Computed values

With ωB97M-V//r²SCAN+rVV10, we obtain for the reaction O-HfCl3* + H2O + H2O → O-HfCl2(OH)* + HCl + H2O (co-reactant's ligand exchange; following O-H* + HfCl4 → O-HfCl3* + HCl; the grafted Hf is bonded to one O and one OH of the surface) on α-cristobalite SiO2(101) surface with a single-silanol density of 4.9 nm⁻² (1.63 nm² simulation cell) (remark: r2SCAN+rVV10 missed its lab check on barriers; a lower path may exist; the saddle may be that of another motion) an activation energy from the adsorbed state of 1.51 eV, an apparent activation energy (TS relative to the separated reactants) of -0.31 eV, a reverse reaction barrier relative to the adsorbed product state of 0.12 eV and an overall energy barrier including desorption (largest rise from any state to a later one) of 2.06 eV.
With r²SCAN+rVV10, we obtain for the reaction SiHCl3(g) → SiHCl2* + Cl* (dissociative adsorption; the two halves go to the two atoms of one dimer) at whichever two nearby dimer atoms give the lowest path (bare Si and bare Si) on biaxially strained (−3.0%) clean Si(001)-(2×1) (2.22 nm² simulation cell) (remark: this method missed its lab check on barriers) an activation energy from the adsorbed state of 0.19 eV, an apparent activation energy (TS relative to the separated reactants) of -0.23 eV, a reverse reaction barrier of 2.17 eV and an overall reaction barrier, maximum energy rise from any state to a subsequent state of 0.19 eV.